DFT results

r2SCAN gives Sc₄InGeN₂ in P6̄m2 an interband ε2 (3 eV) of 11 and an interband ε2 (5 eV) of 8.1.